Within HSE, CeCl₂F (space group C2/c) is found to have a maximum absolute local magnetic moment on Ce (atomic-sphere integration) of 0.93 μ_B. Na₃Co₂PdO₆ (space group C2) was studied in HSE, where its maximum absolute local magnetic moment on Co (atomic-sphere integration) equals 2.62 μ_B.